Formula & Space group & System & Theory & Ionization energy [eV] \\
\hline
Rb2LiAlF6 & P-3m1 & (11-20) surface, 11.7 Å film & r2SCAN+SOC & 7.61 \\